Crystal, Space group, Case, Functional, Remark, ¹⁷⁷Hf isotropic hyperfine parameter a_iso [MHz], Dipolar ¹⁷⁷Hf hyperfine coupling constant T (A∥ = a_iso + 2T) [MHz]
monoclinic HfO2, P2_1/c, "Ba_Hf defect, charge -1, spin 1/2, about C1 symmetry, nucleus: Hf with 7 O at 1.98 to 2.33 Å, 2.28 Å from the atom with the most spin", PBEsol on HSE06 geometries, this charge is never the stable one; the isotropic part lacks core polarization, -15.2, -0.41